the gas-phase dissociative ionization e⁻ + Ni(MeCp) → Ni⁺ + MeCp + 2 e⁻ was studied in B2GP-PLYP-D3(BJ)//ωB97X-D3(BJ) (remark: not checked against measurements), where its thermochemical threshold energy at 0 K equals 10.40 eV.

The interstitial-substitutional B-P pair (P on the Cu site) in copper (Fm-3m, No. 225) (108-site supercell, 3.40 Å apart, sharing 3 host neighbours, B beside 6 Cu) was studied in r2SCAN, where its displacement of P off the lattice site equals 0.13 Å.

Within HSE06 on r2SCAN geometries, a Zn atom (with a share of the trapped electrons; neighbours O at 1.99, 1.99 and 2.17 Å; nearest metal Ga at 2.43 Å; 4.09 Å from the defect) at interstitial H (charge -1; as a hydroxyl; nearest metals In at 2.5 Å, Ga at 2.6 Å, Ga at 2.7 Å, In at 2.8 Å and Ga at 2.9 Å) in amorphous form of InGaZnO₄ (remark: such values missed their lab check; a learned potential made the glass; metals trap two of the electrons, and in HSE06 such forms are almost never as stable as charge +1) is found to have a quadrupole coupling C_Q of ⁶⁷Zn of 27.4 MHz and a field-gradient asymmetry η of 0.68.

Within RPBE ΔSCF on r2SCAN+rVV10 geometries, an N atom (bonded to N) of intact adsorbed N2 on bare (010) surface of NiSi (space group Pnma, b < a and b < c) (coverage 0.89 per nm²) (remark: its lab check passed, but had no case like this; the thin slab distorts; the surface is metastable, as it has a lower form) is found to have a core-level N 1s binding energy (from the Fermi level, calibrated to one measured line) of 399.40 eV.

Within HSE06 on r2SCAN+rVV10 geometries, NaCl-type GaN with Y substituting 50% of the cations (stress-free, one quasi-random Ga24Y24N48 cell) (remark: not checked against measurements) is found to have a highest filled level relative to the wurtzite phase's (aligned at the anions) of 0.46 eV and a lowest empty level relative to the wurtzite phase's (aligned at the anions) of -0.11 eV.

Within r2SCAN, K on W's site in amorphous W2N (mean over sites) (remark: a learned potential made the glass) is found to have a Bader charge of K of 0.50 e, a Bader volume of K of 12.8 Å³, a magnetic moment of K of 0.0 μB and a distance from K to its nearest atom of 2.44 Å.

Within DD-RSH-CAM, Zr_Y in trigonal yttrium oxyfluoride (remark: less sure for a partly filled d or f shell; a charge may not be stable; the carriers may be the host's own; the host's gap may be too wide; this method missed its lab check) is found to have a transition level above valence band (-1/-2) of 7.67 eV, a transition level below conduction band (-1/-2) of 0.86 eV, a transition level above valence band (-2/-3) of 7.88 eV and a transition level below conduction band (-2/-3) of 0.64 eV.

A vanadium-for-silicon substitution in titanium disilicide (Fddd, No. 70) (with a the shortest axis and c the longest) was studied in PBEsol (remark: not checked against measurements), where its formation energy relative to that of V's most stable site (extreme Ti-rich limit, where a native defect costs no energy) equals 0.10 eV, its formation energy relative to that of V's most stable site (extreme Si-rich limit, where a native defect costs no energy) equals 5.40 eV and its formation energy relative to that of V's most stable site (chemical potentials midway between their two extremes) equals 2.75 eV.

A Zn atom (bonded to 4 O; 2.50 Å from the defect) at interstitial H (charge -1; as a hydroxyl; nearest metals In at 2.2 Å, Zn at 2.4 Å, Zn at 2.5 Å, In at 2.5 Å and In at 2.9 Å) in amorphous In-Ga-Zn-O (In:Ga:Zn = 5:1:6) was studied in LAK on r2SCAN geometries (remark: such values missed their lab check; a learned potential made the glass; metals trap two of the electrons, and in HSE06 such forms are almost never as stable as charge +1; includes a lasting rearrangement of the glass), where its quadrupole coupling C_Q of ⁶⁷Zn equals 19.0 MHz.

HfCp(NMe2)3 adsorbed on bare Ge(100), with buckled dimers (p(2×2)) (coverage 0.78 per nm², intact) was studied in HSE06-D3//r2SCAN+rVV10 (remark: the same calculation in r2SCAN+rVV10 missed its lab check; partly dissociated, with a bond stretched by over 18%), where its adsorption energy (negative if bound) equals -2.09 eV.

the gas-phase reaction WF6 + Si(OH)(CH3)(OSiH3)2 → W(OSi(CH3)(OSiH3)2)F5 + HF (second reactant: a molecular model of a silanol beside a methyl; surface modeled: a low-k organosilicate) was studied in transition-state theory with Eckart tunneling on ωB97M-V//ωB97X-D3(BJ) (remark: not checked against measurements), where its log10 of the rate constant in cm³ molecule⁻¹ s⁻¹ (100 °C, high-pressure limit) equals -23.1, its log10 of the rate constant in cm³ molecule⁻¹ s⁻¹ (200 °C, high-pressure limit) equals -21.6, its log10 of the rate constant in cm³ molecule⁻¹ s⁻¹ (300 °C, high-pressure limit) equals -20.7 and its log10 of the rate constant in cm³ molecule⁻¹ s⁻¹ (400 °C, high-pressure limit) equals -20.0.

Within rev-vdW-DF2, a substitutional Ta atom in the topmost atomic layer of the stepped Ir(211) surface is found to have a height of Ta above the clean surface's top atoms of 0.06 Å, a displacement of Ta from the lattice site of 0.11 Å, a distance from Ta to the nearest Ir of 2.62 Å, a Bader charge of Ta of 1.34 e and a largest displacement of a host atom of 0.05 Å.

A surface Hf atom (bonded to 5 O and F; 3.2 Å below the surface's top heavy atom; one of 2 alike) of non-crystalline HfO₂ carrying 6.7 fluorine atoms per nm² of surface was studied in PBEsol ΔSCF on r2SCAN+rVV10 geometries (remark: its lab check passed, but had no case like this; one small patch, and a learned potential made the glass; the surface is metastable, as it has a lower form; less sure for a transition metal in a compound), where its core-level Hf 4f7/2 binding-energy shift (relative to the substrate's own line) equals 0.60 eV.

Within r2SCAN+rVV10, the reaction Si-H* + Ti(NMe2)4 → Si-Ti(NMe2)3* + HNMe2 (ligand exchange on a hydrogen-ended surface) on Si(100)-2×1 with both atoms of every dimer capped by a single H (1.18 nm² cell) (remark: not checked against measurements; a lower path may exist) is found to have an activation barrier (from the adsorbed state) of 0.59 eV, a transition-state energy (relative to the separated reactants) of -0.04 eV, a reverse barrier (from the adsorbed products) of 0.29 eV and an overall barrier (largest rise from any state to a later one, desorption included) of 0.59 eV.

the cyclo[CH(SiH₃)CHCHCHCH](a) → cyclo[CH(SiH₂)CHCHCHCH](a) + H(a) step on a NiSi₂(111) slab with Si termination was studied in r2SCAN+rVV10//rev-vdW-DF2 (remark: the same calculation in rev-vdW-DF2 missed its lab check), where its activation barrier from the adsorbed reactant equals 1.47 eV and its energy of the transition state relative to the gas-phase reactant equals -0.01 eV.

Within PBEsol, monoclinic (P21/c) ZrO2 with Ca on 3.12% of the cation sites and compensating vacancies on 1.56% of the O sites (clamped to the polar phase's (111) plane at +2% biaxial strain, in its own lowest orientation, one quasi-random Zr31CaO63 cell) (remark: not checked against measurements) is found to have a shortest edge of the pseudocubic cell of 4.969 Å, a middle edge of the pseudocubic cell of 5.130 Å and a longest edge of the pseudocubic cell of 5.339 Å.